Mg4Pd3Zn in P4/mmm by r2SCAN -> lightness (L*) 87, CIELAB a* 0.00, b* coordinate in CIELAB colour space -1, chroma C* 1
CuIr2 in P-3m1, #164 by r2SCAN -> lightness (L*) 87, CIELAB a* 2, b* coordinate in CIELAB colour space 2, chroma C* 2
Ga5RuY in P4/mmm, #123 by r2SCAN -> lightness (L*) 76, CIELAB a* 4, b* coordinate in CIELAB colour space -2, chroma C* 5
RhY2Sb in Amm2, #38 by r2SCAN -> lightness (L*) 75, CIELAB a* -1, b* coordinate in CIELAB colour space -2, chroma C* 3